PBEsol predicts that Cr<sub>3</sub>Hf<sub>2</sub>ZrN<sub>6</sub> (Amm2) (applied [010]–[100] shear of +1.5%) has a total magnetic moment per atom of 0.64 μB/atom. PBE predicts that ordered Sn<sub>0.5</sub>Ge<sub>0.5</sub> (P6<sub>3</sub>/mmc) (at 6 gigapascals) (remark: doubtful) has a H − H<sub>ZB</sub> of -18.43 meV per atom. PET-OMat-S (machine-learned potential) predicts that Pt<sub>4</sub>AgAuIn<sub>2</sub> (P4/mmm) has a lowest zone-center optical phonon frequency (negative if imaginary) of 61.30 1/cm. PBEsol predicts that Mg3ScGaO6 (R3m) has a calculated E<sub>g</sub> (direct) of 2.698 eV. PBEsol gives Ni<sub>2</sub>AuAg (Pmm2) (-1% uniaxial strain parallel to [100]) an a of 2.689 angstrom, a b of 4.329 angstrom, a unit-cell edge length c of 4.729 angstrom, a mass per unit volume of 12.73 g cm⁻³, a mean nearest-neighbour distance of 2.662 angstrom and a smallest first-neighbour distance of silver of 2.682 angstrom. PBEsol gives a 2D form of GeBiSbTe4 (isotropic in-plane strain of +2%) (remark: doubtful) an ionization potential (IP) of 4.80 eV. PBE predicts that LaPdGa2 (Cmmm) has an a of 4.335 angstrom, a b of 18.49 angstrom, a unit-cell edge length c of 4.340 angstrom, a mass per unit volume of 7.345 g cm⁻³ and a mean nearest-neighbour distance of 2.735 angstrom. PET-OMat-S+D3(BJ) (machine-learned potential) gives TiIrBr<sub>6</sub> (C2/c) an E<sub>f</sub> of -1.01 eV per atom. PBEsol gives Pb<sub>2</sub>FeNbO<sub>6</sub> (P4/mmm) (biaxial ε<sub>∥</sub> = -0.8%, (001) plane) a total magnetic moment per atom of 0.33 μB/atom. r2SCAN predicts that orthorhombic Cs2NbO6Ta (Pmm2, #25) (-3.6% equibiaxial strain in (001)) has an atomic volume of 17.6 A^3/atom. HSE03 predicts that geikielite (MgTiO3) (R-3) (at 2.5 GPa) has a calculated E<sub>g</sub> (direct) of 5.013 eV. Experiment gives MgTiO3 (R-3) at ambient pressure a band gap of 3.7 eV (298 K). PBE predicts that Ti<sub>7</sub>Cu<sub>3</sub>Al<sub>4</sub> (P4mm) (biaxial ε<sub>∥</sub> = -2%, (001) plane) (remark: doubtful) has a max. atomic spin moment m<sub>s</sub> of 0.169 μ_B. GW (G0W0 from PBE) gives tetragonal BiOI (P4/nmm) a calculated E<sub>g</sub> (direct) of 2.744 eV. Experimentally, it has a smallest direct gap of 1.94 eV (298 K, optical absorption). PET-OMat-S (machine-learned potential) predicts that PbSi<sub>5</sub>N<sub>8</sub> (R-3m) (biaxial ε<sub>∥</sub> = +3%, (0001) plane) has an E<sub>strain</sub> of 29.98 meV per atom and a mean in-plane stress σ<sub>∥</sub> (positive = tensile) of 15.72 GPa. PBEsol predicts that alpha-quartz-type CO<sub>2</sub> has a calculated E<sub>g</sub> (direct) of 6.330 eV. PBEsol predicts that ordered In<sub>0.5</sub>Ga<sub>0.5</sub>As (Cm) has an a of 13.84 angstrom, a b of 4.162 angstrom, a unit-cell edge length c of 11.75 angstrom, a mass per unit volume of 5.451 g cm⁻³ and a mean nearest-neighbour distance of 2.500 angstrom. r2SCAN predicts that Ti<sub>4</sub>Nb<sub>2</sub>C<sub>3</sub>N<sub>3</sub> (Pm) (biaxial ε<sub>∥</sub> = +1.6%, (001) plane) has an atomic volume of 10.5 A^3/atom. MACE-MPA-0 (machine-learned potential) gives Cu<sub>2</sub>CdMnCl<sub>6</sub> (R3) (remark: doubtful: it relaxed to a cell whose proportions differ from the given one's by over 8%) a lowest zone-center optical phonon frequency (negative if imaginary) of 52.79 1/cm. PBEsol predicts that Sc<sub>3</sub>InAl<sub>2</sub>N<sub>6</sub> (Amm2) has a hole effective mass m<sub>h</sub>* harmonically averaged over directions of 0.414 mₑ. SevenNet-0 (machine-learned potential) predicts that ZrSi3C2Ge2 (P3m1) (at 15 GPa) has an atomic volume of 13.7 A^3/atom. PBE predicts that ordered Sn<sub>0.5</sub>Si<sub>0.5</sub>O<sub>2</sub> (P-3m1) has a calculated band gap E<sub>g</sub> of 1.83 eV. MACE-MPA-0+D3(BJ) (machine-learned potential) predicts that RbInZr<sub>2</sub>O<sub>6</sub> (I-42m) (at 2 gigapascals) (remark: without LO-TO splitting) has a highest Γ-point phonon frequency of 756 1/cm. r2SCAN gives GaAl2N3 (C222) (+1% biaxial strain in the (100) plane) a hole effective mass m<sub>h</sub>* harmonically averaged over directions of 0.634 mₑ, an E<sub>strain</sub> of 1.950 meV per atom and a mean in-plane stress σ<sub>∥</sub> (positive = tensile) of 2.882 GPa. revPBE predicts that rhombohedral MoB<sub>2</sub> (remark: doubtful: it includes the strain energy of another functional's geometry) has an E<sub>f</sub> of -0.43 eV per atom. In experiments on MoB2 (hexagonal, P6/mmm), the formation enthalpy is -96.2 kJ/mol (298 K). PBE gives In<sub>2</sub>NAs (P-4m2) a mean density of states in a window of roughly ±0.2 eV centred on E<sub>F</sub> of 0.143 states/eV per atom. PBEsol predicts that Cs2SnGeCl6 (P4/mmm) has an atomic volume of 31.0 A^3/atom. PBE+D3(BJ) predicts that RbBH<sub>8</sub>O<sub>7</sub> (P-1) has an E<sub>f</sub> of -1.28 eV per atom. PBE predicts that B<sub>2</sub>NP (R3m) has an elastic stiffness c13 of 71.07 GPa, an elastic stiffness c33 of 599.8 GPa and an elastic stiffness c44 of 179.7 GPa. LDA gives Li<sub>2</sub>InN (Cmcm) (remark: doubtful: it relaxed to a cell whose proportions differ from the given one's by over 8%) an atomic volume of 12.5 A^3/atom. PBEsol predicts that ordered Ge<sub>0.25</sub>Si<sub>0.75</sub>O<sub>2</sub> (Cmmm) (biaxial ε<sub>∥</sub> = -1.5%, (001) plane) (remark: doubtful) has an E<sub>strain</sub> of 6.535 meV per atom. r2SCAN predicts that KN<sub>3</sub> (P4/mmm) (in the RbN<sub>3</sub> lattice) (remark: doubtful) has a hole effective mass m<sub>h</sub>* harmonically averaged over directions of 2.292 mₑ. LDA gives ordered TiS<sub>1.5</sub>Se<sub>0.5</sub> (P3m1) (remark: doubtful) a mean density of states in a window of roughly ±0.2 eV centred on E<sub>F</sub> of 0.219 states/eV per atom.